Computed values

Crystal; Method; Hole barrier from K0.5Ag0.5TaO3 into PbTiO3 [eV]; Calculated energy gap of K0.5Ag0.5TaO3 [eV]; Calculated energy gap of PbTiO3 [eV]
KxAg1−xTaO3 (x = 0.5)/PbTiO3 heterojunction on SrTiO3(001); a dielectric-dependent hybrid + spin-orbit coupling; -0.826; 3.50; 2.41